Q: What does r2SCAN+D3 give for Hf17Te18 in P4mm?
A: The magnetic moment is 0.0 Bohr magnetons per atom.

Q: What does the study of adsorption in HSE06+D4 (starting from r2SCAN's structures) give for trigonal Ba3Nb2VO9(01-12) in P-3m1 (slab: large)?
A: The CO adsorption energy (HSE06+D4) is -1.05 eV.

Q: What does r2SCAN+rVV10, with faces that a learned potential relaxed and DFT didn't give for monoclinic CsGd2AlTa2O10 in P2_1/c?
A: The 5 nm particle formation energy from slabs optimized with a machine learning potential rather than DFT is -3.271 eV per atom.

Q: What does r2SCAN give for monoclinic Li2HgAl2S5(011) in C2?
A: The surface energy per unit area is 0.5 J m⁻².

Task: estimate the r2SCAN+U result for monoclinic MnTiO4 in P2_1/m (remark: the magnetic order is undecided).
Answer: highest magnetic moment on any atom 2.65 Bohr magnetons, magnetisation μ0M 0.00 T and energetic preference for ferromagnetism over the lowest-lying alternative ordering 0.0 meV per magnetic atom

Q: What does RPBE against the same mixture relaxed again give for Cs2PtGe2 in P-1 (compare: mixture)?
A: The RPBE energy relative to the mixture of competing phases is 64 meV per atom.

Task: estimate the HSE06 result for monoclinic CsAlTe2 in C2/c.
Answer: cell volume per atom 40 Å3/atom

Task: estimate the r2SCAN+rVV10 result for trigonal SiO2 (silicon dioxide) in P3_121.
Answer: ΔEf -3.1 eV per atom
In the lab, it shows a formation enthalpy of -910.7 kJ/mol (α-quartz, 298 K).

Task: estimate the r2SCAN+rVV10 result for orthorhombic Li2AgAs in Cmcm.
Answer: ρ_calc 4.66 g cm⁻³, energy relative to competing phases 47 meV per atom and cohesive energy (E_coh) 2.87 eV per atom

Task: estimate the r2SCAN result for monoclinic NiInAlBr6 in P2_1/m.
Answer: ΔEf -1.0 eV per atom

Task: estimate the r2SCAN result for hexagonal La3SnN in P6_3/mmc.
Answer: cell volume per atom 27 Å3/atom

Task: estimate the r2SCAN result for orthorhombic Co5NiGeSi in Pmmn.
Answer: magnetic moment 0.9 Bohr magnetons per atom

Q: What does HSE06 give for orthorhombic HgZn2O3 in Fdd2?
A: The calculated min. direct gap is 0.89 eV and the calculated band gap including spin-orbit coupling is 0.85 eV.

Task: estimate the HSE06 result for orthorhombic Li2MgSiS4 in Pmn2_1.
Answer: calculated min. direct gap 4.49 eV

Task: estimate the r2SCAN result for orthorhombic Cu2NiIn(110) in Cmcm (nonmagnetic calculation).
Answer: workfunction 4.5 eV

Task: estimate the r2SCAN result for triclinic Ag14Sb12O37 in P1.
Answer: compression modulus 92 GPa

Q: What does r2SCAN+rVV10 give for Pd3Pb3Bi4 in I422 (no spin)?
A: The ρ_calc is 11.97 g cm⁻³, the cohesive energy (E_coh) is 3.45 eV per atom and the total density of states (TDOS) at EF is 0.424 per eV per atom.

Q: What does r2SCAN give for B2 YCu?
A: The cell volume per atom is 21 Å3/atom.

Q: What does the study of adsorption in HSE06+D4 (starting from r2SCAN's structures) give for monoclinic YSc2Ge6SbTe12(13-3) in C2/m (slab: large)?
A: The CO adsorption energy (HSE06+D4) is -0.82 eV.

Q: What does r2SCAN give for cubic La3Cu3Sb4(110) in I-43d (remark: on (110), N next to Cu and La, H to La and Sb)?
A: The kinetic barrier to dissociative adsorption of NH3 gas with the r2SCAN meta-GGA is 0.07 eV, the energy barrier for NH3 dissociation from the molecularly adsorbed state (r²SCAN) is 1.09 eV, the energy of the NH3 dissociation transition state with the r2SCAN functional is 0.07 eV and the NH3 dissociated-state energy with the fragments next to each other (r2SCAN meta-GGA) is -0.74 eV.

Task: estimate the r2SCAN+rVV10 result for monoclinic Pb7MoS24 in Pm.
Answer: cell volume per atom 25 Å3/atom

Q: What does r2SCAN give for tetragonal Mo35C4 in I4/mmm?
A: The magnetic moment is 0.0 Bohr magnetons per atom.

Task: estimate the r2SCAN, harmonic result for orthorhombic Nb11RuSi24 in C222 (element: Ru).
Answer: r2SCAN rms vibrational amplitude of Ru per Cartesian direction at 298 K 0.067 Å

Q: What does r2SCAN give for tetragonal PdTl2 in I4/mcm?
A: The ΔEf is -0.2 eV per atom.